{"formula": "Sr4Sc2Co2O9", "sg": "Fmmm", "xc": "r2SCAN meta-GGA", "highest spin magnetic moment among all atomic sites [Bohr magnetons]": 2.460}